Task: estimate the HSE06 result for NpCuAsO [P4/nmm].
Answer: maximum local spin moment 3.216 μB

Q: What does HSE06 give for Sc$_{3}$PdNi$_{2}$ [P4/mmm]?
A: The average volume per atom is 16.4 Å3/atom.

Q: What does r2SCAN give for PbGe$_{3}$SSe$_{3}$ [Cm] (uniaxially strained by -2.25% along [010])?
A: The average volume per atom is 24.9 Å3/atom.

Task: estimate the HSE06+D3 result for C$_{22}$H$_{12}$S$_{4}$ [P$\bar{1}$] (at p = 3 GPa).
Answer: theoretical bandgap energy 2.10 eV

Task: estimate the MACE-MPA-0 (machine-learned potential) result for NbWRuCo$_{5}$ [Pmm2] (remark: without LO-TO splitting).
Answer: highest-frequency Γ mode without LO–TO splitting 240 1/cm

Task: estimate the SevenNet-0+D3(BJ) (machine-learned potential) result for AgH$_{4}$C$_{2}$N$_{3}$Te$_{2}$ [P2$_{1}$/c] (remark: doubtful: it relaxed to a cell whose proportions differ from the given one's by over 8%).
Answer: E$_{f}$ -0.03 eV atom⁻¹

Q: What does AM05 give for LaMnGe [Pmmn] (spins up-up-down-down)?
A: The average volume per atom is 20.8 Å3/atom.

Task: estimate the PBEsol result for CuZnP$_{2}$O$_{7}$ [C2].
Answer: total magnetic moment per atom 0.09 μB/atom